{"formula": "orthorhombic LiCaP", "sg": "Pnma", "xc": "HSE06+D3", "magnetic moment [μB/atom]": 0.00}
{"formula": "InAlTe2", "sg": "I4/mcm", "xc": "r²SCAN+rVV10", "density [g/cm³]": 5.44, "energy above competing phases [meV/atom]": -9, "cohesive energy [eV/atom]": 3.30}
{"formula": "rhombohedral BaLa2GeF4", "sg": "R-3m", "xc": "HSE06", "calculated band gap [eV]": 0.83}
{"formula": "orthorhombic SrTa2S4", "sg": "Imm2", "xc": "r2SCAN", "formation energy [eV/atom]": -1.56}
{"formula": "rhombohedral Ti2CSb2", "sg": "R-3m", "xc": "r²SCAN+rVV10", "spin polarisation of the current, negative for the minority spin [%]": 0.0, "root-mean-square Fermi velocity [10⁵ m/s]": 6.65, "lowest plasma frequency of any direction [eV]": 0.96, "resistivity times mean free path [10⁻¹⁶ Ω m²]": 15.4, "resistivity times mean free path, along the best axis [10⁻¹⁶ Ω m²]": 10.5, "resistivity times mean free path, along the worst axis [10⁻¹⁶ Ω m²]": 210.4}
{"formula": "orthorhombic Cs2LuF5", "sg": "Amm2", "xc": "r²SCAN, of the electrons alone, at long wavelengths", "refractive index": 1.516, "birefringence": 0.009}
{"formula": "orthorhombic CdBrCl", "sg": "Pnma", "xc": "HSE06", "calculated least direct gap [eV]": 3.76}
{"formula": "tetragonal Sr3Cu2O4Br2", "sg": "I4/mmm", "xc": "vdW-DF-cx", "density [g/cm³]": 5.45, "energy above competing phases [meV/atom]": -4, "states at Fermi level [per eV per atom]": 0.14}
{"formula": "rhombohedral LiLuO2", "sg": "R-3m", "xc": "r2SCAN", "magnetic moment [μB/atom]": 0.00}
{"formula": "tetragonal Sm2Au2Cd", "sg": "P4/mbm", "xc": "r2SCAN", "volume [Å³/atom]": 24.4}
{"formula": "cubic LiIn3Br6", "sg": "Fm-3m", "xc": "r²SCAN+rVV10 with independent particles and HSE06's gap, where absorption reaches 1 per μm", "remark": "by direct transitions alone, 0.82 eV above the indirect gap", "photon energy at which absorption reaches 1 per μm [eV]": 3.57}
{"formula": "cubic YThRh6H2", "sg": "Fm-3m", "xc": "PBEsol", "logarithmic mean energy of the phonons that couple [meV]": 20.7, "London penetration depth without defects [nm]": 41, "coherence length without defects [nm]": 2298, "product of λ and the phonons' mean square energy [meV²]": 291}